Calculated properties

At the HSE06 level, Pd7Al3 (C2/m) shows a calculated electronic band gap of 0.00 eV.